Simulation summary

compound & symmetry & method & result \\
\hline
Hf$_3$ZrV$_8$ & P3m1, trigonal & r2SCAN meta-GGA & logarithmic volume derivative of the magnetic moment 4.02; B 113 GPa \\
GdNiIn$_2$ & Cmcm, orthorhombic & r2SCAN meta-GGA & formation energy from the elements -0.5 eV/atom \\
Li$_2$PtP$_2$ & P4/mbm, tetragonal & r2SCAN meta-GGA & Pt 5d PDOS at E$_F$ (states/eV/Pt atom) 0.34; P 3p PDOS at E$_F$ (states/eV/P atom) 0.27 \\
V$_4$SiSb$_2$ & I4/mcm, tetragonal & r2SCAN+SOC & orbital moment per V atom (M ∥ c) -0.012 μB; orbital contribution to the V magnetic moment with spins oriented along the a axis -0.010 μB \\
Ga(SO$_4$)F & P-1, triclinic & r2SCAN meta-GGA & average volume per atom 11 A^3/atom \\
CaHf$_2$Pd$_9$ & P4/mmm, tetragonal & r2SCAN meta-GGA & bulk modulus B$_0$ 154 GPa \\
NbNiP$_2$ & P6$_3$/mmc, hexagonal & r2SCAN meta-GGA & mean Bader basin volume V$_{Bader}$ of Nb 13.8 Å^3; mean Bader basin volume V$_{Bader}$ of Ni 9.9 Å^3; mean Bader basin volume V$_{Bader}$ of P 16.2 Å^3 \\
Ba3MnSb2O9 & C2/c & HSE06 hybrid DFT & calculated bandgap energy 3.1 eV \\
Tl$_3$CrU$_2$S$_6$ & C2/m, monoclinic & r2SCAN+rVV10 & average volume per atom 25 A^3/atom \\
Ta$_4$Nb$_2$C$_5$ & C2/m, monoclinic & r2SCAN meta-GGA & magnitude of the Nb quadrupole coupling constant 32.8 MHz; Nb NQR frequency ν$_{NQR}$ (highest line) 5.36 MHz \\
Rh$_5$Si$_2$B & Pbam, orthorhombic & r2SCAN meta-GGA & bare Drude plasma energy 2.52 eV; lowest bare plasma energy over all polarisations 1.98 eV; lowest bulk plasmon energy 22.99 eV; plasmonic figure of merit −ε′/ε″ at 633 nm 0.23; total solar absorptance of an opaque surface 41 %; daylight transmission at 10 nm thickness 26 % \\
In3SbTe6 & P21/m & r2SCAN+rVV10 & calculated minimum direct band gap 0.38 eV; calculated E$_g$ (with SOC) 0.16 eV \\
C$_6$H$_{17}$Cl$_3$GeO$_2$P$_2$ & P-1, triclinic & r2SCAN+rVV10 & convex hull distance ΔE$_{hull}$ 10 meV/atom; cohesive energy per atom 3.98 eV/atom; density 1.70 g/cm³ \\
Na$_2$AmIO$_6$ & R-3, rhombohedral & r2SCAN meta-GGA & convex hull distance ΔE$_{hull}$ 81 meV/atom; cohesive energy per atom 3.92 eV/atom; density 6.37 g/cm³; ΔE$_f$ with SOC -1.653 eV/atom \\
La$_2$ScPt$_4$Si$_3$ & P-4m2, tetragonal & r2SCAN meta-GGA & wavelength of the reflectance dip 390 nm; reflectivity at the dip 34 % \\
CrMnP & Pnma, orthorhombic & r2SCAN meta-GGA & plasma energy ħω_p 1.38 eV; Fermi velocity v$_F$ (rms) 1.53 ×10⁵ m/s; ρ$_{0λ}$ product 43.3 ×10⁻¹⁶ Ω m²; smallest intraband plasma frequency 0.98 eV; maximum plasma frequency 1.71 eV; resistivity scaling figure of merit ρλ for the best axis 28.1 ×10⁻¹⁶ Ω m² \\
Ce3NbO4S3 & Pbam & HSE06 hybrid DFT & calculated minimum direct band gap 2.78 eV \\
KAuO$_2$ & Pmmm, orthorhombic & r2SCAN meta-GGA & formation energy from the elements -0.9 eV/atom \\
Cs$_4$PuF$_{10}$ & C2/m, monoclinic & r2SCAN+U & formation energy from the elements -3.0 eV/atom \\
CaRh$_6$P$_4$ & P-6m2, hexagonal & r2SCAN meta-GGA & calculated bandgap energy 0.0 eV \\
RbK3Na2Cl6 & #12 & r2SCAN+rVV10 & shortest Na–Cl bond length 2.84 Å; shortest K–Cl bond length 2.99 Å; shortest Rb–Cl bond length 3.13 Å \\
Sr$_2$In$_3$ & Fdd2, orthorhombic & r2SCAN meta-GGA & average net Bader charge per Sr atom 1.32 e; average net Bader charge per In atom -0.88 e \\
Fr$_2$MnCl$_4$ & I4/mmm, tetragonal & r2SCAN+U+rVV10 & mean combined spin moment of each Mn atom and the polarization it induces 5 μB \\
LaPd$_3$Al$_2$ & Cmcm, orthorhombic & r2SCAN meta-GGA & ε″ (interband, 0.5 eV) 71; ε″ (interband, 0.75 eV) 48; ε″ (interband, 1 eV) 38; ε″ (interband, 1.25 eV) 39; ε″ (interband, 1.5 eV) 24; ε″ (interband, 2 eV) 15 \\